With DD-PBE0 on HSE06 geometries, we obtain for C on O's site next to interstitial Na in α-quartz SiO2 [P3221] (charge 0, spin 1/2, about C1 symmetry, nucleus: Si with 3 O at 1.60 to 1.65 Å and 1 C at 1.85 Å, part of the defect, 1.85 Å from the atom with the most spin) (remark: the isotropic part lacks core polarization) an isotropic ²⁹Si hyperfine coupling a of 46.0 MHz and an axial ²⁹Si hyperfine coupling b (A∥ = a + 2b) of -1.35 MHz.

With optB88-vdW//rev-vdW-DF2, we obtain for the reaction Ru(CH2CHCHCH2)(PhEt)* → Ru(PhEt)* + CH2CHCHCH2* on Ru(10-15) precovered with 5.9 O per nm² (1.69 nm² cell, PhEt: ethylbenzene) (remark: the same calculation in rev-vdW-DF2 missed its lab check on clean surfaces' barriers; the layer rearranges into a higher form than its reference, and a lower one may exist; the search may have missed a lower arrangement of the layer) an activation barrier from the adsorbed reactant of 0.03 eV and an energy of the transition state relative to the gas-phase reactant of -2.94 eV.

With r2SCAN+rVV10, we obtain for the band of the antisymmetric Al-O stretch of OH bonded to three Al (7 modes per cell) on chlorinated α-Al2O3(0001), with 5.1 terminal Cl and 5.1 bridging OH per nm² (1.4 nm² cell) (remark: such values missed their lab check in r2SCAN+rVV10) a harmonic wavenumber (intensity-weighted mean) of 646 cm-1 and a harmonic wavenumber with D in place of H of 632 cm-1.

With LAK on r2SCAN geometries, we obtain for an O atom (neighbours Zn at 1.95 Å (which has 4 O), Zn at 1.96 Å (4 O), Zn at 2.17 Å (5 O), In at 2.18 Å (6 O); 3.18 Å from the defect) at an O vacancy holding one H (charge +1; as H on metal; the missing O was bonded to 4 Zn; nearest metals Zn at 1.9 Å, Zn at 2.0 Å, Zn at 2.1 Å, Zn at 3.1 Å and Zn at 3.1 Å) in amorphous In-Zn oxide (In:Zn = 1:5) (remark: such values missed their lab check; a learned potential made the glass) a quadrupole coupling C_Q of ¹⁷O of 5.19 MHz and a field-gradient asymmetry η of 0.32.